Simulation summary

HSE06 run on ZnCu₂IrSc₄ (R-3m, No. 166), neutral vacancy on the Sc sublattice (8-fold site), pure-element reservoirs, 32-atom supercell (remark: doubtful: it includes the strain energy of another functional's geometry) finished: formation energy E_f = 2.8 eV
MACE-MPA-0 (machine-learned potential) run on PdFe₄Hf (F-43m, No. 216), neutral Pd-on-Hf antisite defect, pure-element reservoirs, 24-atom supercell finished: formation energy E_f = 1.7 eV
HSE06 run on Rh₆WMg (P4/mmm, No. 123), neutral interstitial C, pure-element reservoirs, 32-atom supercell (remark: doubtful: it includes the strain energy of another functional's geometry) finished: formation energy E_f = -0.5 eV
BEEF-vdW run on Ni₂PtMo (Pnma, No. 62), neutral Mo-on-Ni antisite defect (site 2 of 2), pure-element reservoirs, 32-atom supercell (remark: doubtful: it includes the strain energy of another functional's geometry) finished: formation energy E_f = 0.8 eV
vdW-DF-cx run on CsBiNb2O7 (Pmc21), neutral Cs vacancy, 44-atom cell, from the pure elements (remark: doubtful: it includes the strain energy of another functional's geometry) finished: formation energy E_f = 5.6 eV
HSE06 run on GaInAg₂Sr (Imm2, No. 44), neutral Ag-on-In antisite defect, pure-element reservoirs, 25-atom supercell (remark: doubtful: it includes the strain energy of another functional's geometry) finished: formation energy E_f = 0.6 eV
LDA run on AlIn₅As₂Sb₄ (Pm, No. 6), neutral vacancy on the In sublattice (site 4 of 5), pure-element reservoirs, 24-atom supercell (remark: doubtful: it includes the strain energy of another functional's geometry) finished: formation energy E_f = 3.2 eV
rev-vdW-DF2 run on SnNbTi₂ (P4/mmm, No. 123), neutral Ti-on-Sn antisite defect, pure-element reservoirs, 32-atom supercell finished: formation energy E_f = 1.4 eV
PBEsol run on AlPd₄Ti₃ (Pmma, No. 51), neutral Ti-on-Al antisite defect, pure-element reservoirs, 32-atom supercell finished: formation energy E_f = 0.5 eV
r2SCAN+SOC run on Ga₄PAs₂Sb (Amm2, No. 38), neutral vacancy on the P sublattice, pure-element reservoirs, 32-atom supercell (remark: doubtful: it includes the strain energy of another functional's geometry) finished: formation energy E_f = 3.8 eV
SevenNet-l3i5 (machine-learned potential) run on ZnSr₂Ba (C2/m, No. 12), neutral interstitial O, pure-element reservoirs, 32-atom supercell finished: formation energy E_f = -4.7 eV
BEEF-vdW run on AlIrNbLi (F-43m, No. 216), neutral Li-on-Ir antisite defect, pure-element reservoirs, 32-atom supercell finished: formation energy E_f = 4.6 eV
PBEsol run on Nb2Cr3Si (P63/mmc), neutral Cr vacancy, 36-atom cell, from the pure elements finished: formation energy E_f = 3.1 eV
PBEsol run on BiHgNaF₆ (P3, No. 143), neutral vacancy on the F sublattice (next to 2 Bi, 8 F, 1 Hg and 1 Na), pure-element reservoirs, 27-atom supercell finished: formation energy E_f = 3.9 eV
HSE06 run on Mg₂KCsSb₂ (P4mm, No. 99), neutral vacancy on the Sb sublattice (site 2 of 2), pure-element reservoirs, 24-atom supercell (remark: doubtful: it includes the strain energy of another functional's geometry) finished: formation energy E_f = 3.5 eV
r2SCAN+SOC run on AlZnPtRu (F-43m, No. 216), neutral Al-on-Ru antisite defect, pure-element reservoirs, 32-atom supercell finished: formation energy E_f = 0.5 eV
PBEsol run on Ni₇HfAs₂ (I4/mmm, No. 139), neutral vacancy on the Hf sublattice, pure-element reservoirs, 50-atom supercell finished: formation energy E_f = 4.1 eV
PET-OMat-S (machine-learned potential) run on Y₂CS (R-3m, No. 166), neutral C-on-S antisite defect, pure-element reservoirs, 28-atom supercell finished: formation energy E_f = 5.9 eV
PBEsol run on V₈Ta₃Ti (P3m1, No. 156), neutral vacancy on the Ta sublattice (next to 1 Ta, 3 Ti and 12 V), pure-element reservoirs, 36-atom supercell finished: formation energy E_f = 5.5 eV
r²SCAN run on Pt₃CrY₂Si₄ (P-4m2, No. 115), neutral vacancy on the Pt sublattice (5-fold site), pure-element reservoirs, 30-atom supercell finished: formation energy E_f = 3.1 eV
HSE06 run on CuBa₂F₆ (Cmce, No. 64), neutral vacancy on the F sublattice (3-fold site), pure-element reservoirs, 36-atom supercell (remark: doubtful: it includes the strain energy of another functional's geometry) finished: formation energy E_f = 4.7 eV
SevenNet-0 (machine-learned potential) run on Hg₂Cd₅Se₇ (P1, No. 1), neutral vacancy on the Cd sublattice (site 2 of 5), pure-element reservoirs, 28-atom supercell finished: formation energy E_f = 2.3 eV
mBEEF run on V₂Zr₃C₅ (R-3m, No. 166), neutral vacancy on the Zr sublattice (site 1 of 2), pure-element reservoirs, 40-atom supercell (remark: doubtful: it includes the strain energy of another functional's geometry) finished: formation energy E_f = 8.0 eV
PBEsol run on PtCr (P4/mmm, No. 123), neutral Pt-on-Cr antisite defect, Cr-rich case, periodic cell with 32 atoms (remark: not the ground state; doubtful: the cells may be in different spin or electronic states, so their differences needn't come from the stated change) finished: formation energy E_f = -3.6 eV
PBEsol run on Al₈Cu₄Zr (Immm, No. 71), neutral vacancy on the Al sublattice (site 3 of 4), pure-element reservoirs, 26-atom supercell finished: formation energy E_f = 0.2 eV
PET-MAD-S 1.6 (machine-learned potential) run on Ti3InS6 (R-3), neutral Ti vacancy (site 1 of 2), 40-atom cell, from the pure elements finished: formation energy E_f = 5.0 eV
r2SCAN+SOC run on Zn₄Pd₂Pt₃ (P-3m1, No. 164), neutral vacancy on the Pd sublattice, pure-element reservoirs, 36-atom supercell finished: formation energy E_f = 1.1 eV
r²SCAN run on AlGa₅PSb₅ (P1, No. 1), neutral Al-on-Sb antisite defect (site 2 of 5), pure-element reservoirs, 24-atom supercell (remark: doubtful) finished: formation energy E_f = 1.5 eV
r²SCAN run on TaWGeSi3 (P4mm), neutral Si vacancy (next to 1 Ge, 4 Si, 1 Ta and 4 W), 24-atom cell, from the pure elements finished: formation energy E_f = 3.0 eV
PET-MAD-S 1.6 (machine-learned potential) run on CaLaInSn (F-43m), neutral Ca-on-Sn antisite, 32-atom cell, from the pure elements finished: formation energy E_f = 1.0 eV
BEEF-vdW run on MoTiW₂Si₄ (Pmm2, No. 25), neutral vacancy on the Si sublattice (next to 4 Mo, 6 Si and 2 W), pure-element reservoirs, 32-atom supercell (remark: doubtful: it includes the strain energy of another functional's geometry) finished: formation energy E_f = 2.6 eV
r2SCAN+SOC run on Mg2Tl (P31m), neutral H interstitial, 54-atom cell, Mg-rich (remark: doubtful: it includes the strain energy of another functional's geometry) finished: formation energy E_f = 0.2 eV